Computed values

formula	system	functional	remark	result	lab value
polar orthorhombic ZrO₂ (space group 29) with cation-site Y at 12.5% and compensating O vacancies on 3.12% of the O sublattice	(001) film at +2% biaxial strain, one quasi-random Zr28Y4O62 cell	HSE06 on r²SCAN+rVV10 geometries	not checked against measurements; a more distorted form of the stress-free polar phase is lower	calculated VBM–CBM gap (counting any defect levels) 4.92 eV	-
tetragonal (P42/nmc) ZrO2 with Ga on 6.25% of the cation sites and compensating vacancies on 1.56% of the O sites	clamped to the polar phase's (001) plane at +1% biaxial strain, in its own lowest orientation, one quasi-random Zr30Ga2O63 cell	HSE06 on r²SCAN+rVV10 geometries	not checked against measurements; the tetragonal cell is distorted, and is tetragonal only on average	calculated VBM–CBM gap (counting any defect levels) 5.35 eV	-
monoclinic (P21/c) ZrO2 with Y on 12.5% of the cation sites, Ce on 6.25% of the cation sites and compensating vacancies on 3.12% of the O sites	stress-free, one quasi-random Zr26Y4Ce2O62 cell	GGA-PBEsol	not checked against measurements	calculated VBM–CBM gap (counting any defect levels) 1.98 eV	-
Er-substituted GaN in the rocksalt structure (Er cation-site fraction 25%)	stress-free, one quasi-random Ga36Er12N48 cell	r²SCAN	the same calculation in HSE06 missed its lab check; 4f levels left out	calculated VBM–CBM gap (counting any defect levels) 1.93 eV	-
Zn/Ti co-doped rocksalt GaN with 8.33% Zn and 8.33% Ti on the cation sites	stress-free, one quasi-random Ga40Zn4Ti4N48 cell	r²SCAN+rVV10	the same calculation in HSE06 missed its lab check	calculated VBM–CBM gap (counting any defect levels) 1.47 eV	-
zb-Zn₀.₆₇Mg₀.₃₃O:Y with Y on 8.33% of cation sites and compensating cation vacancies on 4.17%	stress-free, one quasi-random Zn26Mg16Y4O48 cell	HSE06 on r²SCAN+rVV10 geometries	this method missed its lab check	calculated VBM–CBM gap (counting any defect levels) 3.07 eV	-
TiO₂ with a rutile-type crystal structure	(111) film strained 50% of the way to the lattice of MoO2, space group C2/c	DD-PBE0 on r²SCAN+rVV10 geometries	not checked against measurements	calculated VBM–CBM gap 3.17 eV	-
Zr-substituted anatase TiO₂ (1 Zr on Ti sites per 8 formula units)	(001) film at +2% biaxial strain, space group P2	DFT-LDA	not checked against measurements	calculated VBM–CBM gap 1.99 eV	-
polar Pca2₁ Hf₀.₅Zr₀.₅O₂ with cation-site fractions of 6.25% Sc and 6.25% Ta	stress-free, one quasi-random Hf14Zr14Sc2Ta2O64 cell	HSE	not checked against measurements	calculated VBM–CBM gap (counting any defect levels) 5.38 eV	-
HfO₂ with the monoclinic P21/c structure, Mg acceptors on 3.12% of the cation sublattice, O-site vacancies (1.56%) providing charge compensation	clamped to the polar phase's (001) plane at 0% biaxial strain, in its own lowest orientation, one quasi-random Hf31MgO63 cell	HSE06 on r²SCAN+rVV10 geometries	not checked against measurements	calculated VBM–CBM gap (counting any defect levels) 5.64 eV	-
o-ZrO₂ (Pca21) with 6.25 cation % La filled layer by layer into adjacent cation planes stacked along [001] and compensating vacancies at 1.56% of the O positions	stress-free, Zr30La2O63 cell	HSE	not checked against measurements	calculated VBM–CBM gap (counting any defect levels) 5.15 eV	-
an antiparallel bilayer of H-MoTe2 in AbA CbC stacking	sites lettered from the bottom, anions in capitals	HSE06 on r²SCAN+rVV10 geometries	not checked against measurements	calculated VBM–CBM gap 1.50 eV	-
wurtzite GaN alloyed with Zn and Sn at 12.5% and 12.5% of the cation sites, respectively	stress-free, one quasi-random Ga36Zn6Sn6N48 cell	r²SCAN	the same calculation in HSE06 missed its lab check	calculated VBM–CBM gap (counting any defect levels) 0.87 eV	-
antipolar orthorhombic (Pbca) HfO2 with Si on 6.25% of the cation sites	clamped to the polar phase's (111) plane at -1% biaxial strain, in its own lowest orientation, one quasi-random Hf30Si2O64 cell	r²SCAN	not checked against measurements	calculated VBM–CBM gap (counting any defect levels) 4.43 eV	-
wurtzite AlN with Zn on 16.7% of the cation sites and Ti on 16.7% of the cation sites	(0001) film at +2% biaxial strain, one quasi-random Al32Zn8Ti8N48 cell	HSE06 on r²SCAN+rVV10 geometries	this method missed its lab check	calculated VBM–CBM gap (counting any defect levels) 2.55 eV	-
4H-SmAlO₃	stress-free, space group P31c	HSE06 on r²SCAN+rVV10 geometries	not checked against measurements; the 4H hexagonal cell's phonons weren't tested; 4f levels left out	calculated VBM–CBM gap 6.05 eV	-
rutile cell of 8 TiO₂ formula units in which 1 Ga and 1 P occupy Ti sites	lowest arrangement found, stress-free, space group Cm	DD-PBE0 on r²SCAN+rVV10 geometries	not checked against measurements; functionals give different space groups	calculated VBM–CBM gap 3.46 eV	-
a bilayer of α-In2Se3 (fourfold side down) on α-In2Se3 (fourfold side up) in AcBbA BcCaB stacking	under a vertical pressure of 8 GPa, sites lettered from the bottom, anions in capitals	optB86b-vdW	not checked against measurements; a layer's own planes slip at some shifts, so it may keep its form only by symmetry; the stacking is a saddle in r2SCAN+rVV10 once the layers' own planes may shear	calculated VBM–CBM gap 0.56 eV	-
rock salt Ga0.75Sc0.25N with Al on 33.3% of the cation sites	stress-free, one quasi-random Ga20Al16Sc12N48 cell	GGA-PBEsol	the same calculation in HSE06 missed its lab check	calculated VBM–CBM gap (counting any defect levels) 2.00 eV	-
antipolar orthorhombic (Pbca) HfO2 with Co on 3.12% of the cation sites and compensating vacancies on 1.56% of the O sites	stress-free, one quasi-random Hf31CoO63 cell	r²SCAN+rVV10	not checked against measurements	calculated VBM–CBM gap (counting any defect levels) 2.13 eV	-
8-formula-unit SrTiO₃ perovskite supercell with 1 Sn substituted for Ti	stress-free, space group R3	HSE06 on r²SCAN+rVV10 geometries	not checked against measurements	calculated VBM–CBM gap 3.67 eV	-
Pca2_1 HfO₂:(La,Gd) with 3.12% La and 3.12% Gd on the cation sublattice and 1.56% charge-compensating V_O on the O sublattice	stress-free, one quasi-random Hf30LaGdO63 cell, uniform polarization reversal with the polar and spacer layers swapping roles	HSE06 on r²SCAN+rVV10 geometries	another path to the same state is lower; 4f levels left out	calculated VBM–CBM gap (at the transition state) 5.11 eV	-
wurtzite GaN with Zn on 8.33% of the cation sites and Ti on 8.33% of the cation sites	(0001) film at -2% biaxial strain, one quasi-random Ga40Zn4Ti4N48 cell	HSE06 on r²SCAN+rVV10 geometries	this method missed its lab check	calculated VBM–CBM gap (counting any defect levels) 2.65 eV	-
zinc-blende-type AlN alloyed with Ca and Hf at cation fractions of 12.5% and 12.5%, respectively	stress-free, one quasi-random Al36Ca6Hf6N48 cell	DFT-LDA	the same calculation in HSE06 missed its lab check	calculated VBM–CBM gap (counting any defect levels) 1.75 eV	-
Ge-substituted Hf₀.₅Zr₀.₅O₂ with the tetragonal P42/nmc structure and an Ge cation fraction of 6.25%	clamped to the polar phase's (111) plane at 0% biaxial strain, in its own lowest orientation, one quasi-random Hf15Zr15Ge2O64 cell	r²SCAN+rVV10	not checked against measurements	calculated VBM–CBM gap (counting any defect levels) 4.79 eV	-
rutile cell of 16 TiO₂ formula units in which 1 Al and 1 V occupy Ti sites	lowest arrangement found, stress-free, space group Cm	HSE06 on r²SCAN+rVV10 geometries	not checked against measurements	calculated VBM–CBM gap 3.03 eV	-
polar orthorhombic (Pca21) Hf₀.₅Zr₀.₅O₂ with Ti on 6.25% of the cation sites	(111) film at +3% biaxial strain, one quasi-random Hf15Zr15Ti2O64 cell, lowest unconstrained path found for polarization reversal in 32 formula units	HSE06 on r²SCAN+rVV10 geometries	-	calculated VBM–CBM gap (at the transition state) 4.91 eV	-
superlattice of alternating rutile TiO₂ and SnO₂ layers in the (100) orientation	3 and 1 cation planes in turn, stress-free, space group P2	DD-PBE0 on r²SCAN+rVV10 geometries	not checked against measurements	calculated VBM–CBM gap 3.30 eV	-
tetragonal (P42/nmc) ZrO₂ co-doped with 6.25 at.% La and 3.12 at.% W (cation basis)	stress-free, one quasi-random Zr29La2WO64 cell	GGA-PBEsol	not checked against measurements	calculated VBM–CBM gap (counting any defect levels) 3.03 eV	-
titanium-doped wurtzite ZnO (2.08% of the cation sites) with 2.08% compensating cation vacancies	stress-free, one quasi-random Zn46TiO48 cell	HSE06 on r²SCAN+rVV10 geometries	this method missed its lab check	calculated VBM–CBM gap (counting any defect levels) 2.49 eV	-
the 180° domain wall on (31-40) in wurtzite AlN	an IDB* with a kink every 3½ cells, whose step moves those kinks, at -1% biaxial strain across the polar axis	r²SCAN+rVV10	not checked against measurements; small changes of the gap are unreliable	calculated VBM–CBM gap (of a single domain, on the supercell's k-mesh) 5.11 eV; calculated VBM–CBM gap (with the walls, on the supercell's k-mesh) 4.98 eV; ΔE_VBM relative to a single domain 0.11 eV; conduction band edge energy referenced to the single-domain conduction band edge -0.03 eV	-
C-type scandium oxide	-	rev-vdW-DF2	on a k-mesh that can miss the band edges	calculated VBM–CBM gap 3.86 eV	band gap = 6.0 eV (cubic)